Calculated properties

CsPbClI2 (Pmmm) (at 1 GPa) was studied in PBE, where its electron effective mass equals 0.80 m_e.